compound & space group & method & E_form [eV/atom] \\
\hline
Zr12Ge2N4PoTe & Pmm2 & r2SCAN meta-GGA & -1.20 \\
NaCaNd3GeS4 & Cm & r2SCAN meta-GGA & -1.94 \\
CsXe34I & P-6m2 & rev-vdW-DF2 & -0.18 \\
Mn8AlSi7N16 & I-4 & r2SCAN meta-GGA & -1.03 \\
ThScAl & P4mm & r2SCAN meta-GGA & -0.28 \\
Zr3GeN & Cmcm & r2SCAN meta-GGA & -1.30 \\
Co2GaSnGe & P3m1 & r2SCAN meta-GGA & 0.00 \\
AlRuF6 & P2_1/c & r2SCAN meta-GGA & -2.84 \\
Sr2NiSi2 & P2_1/m & r2SCAN meta-GGA & -0.47 \\
CsSc2ThTe2 & Amm2 & r2SCAN meta-GGA & -0.91 \\
SbB4As3O16 & P-4 & r2SCAN meta-GGA & -1.80 \\
Ti2Nb2InSnB6 & P3m1 & r2SCAN meta-GGA & -0.76 \\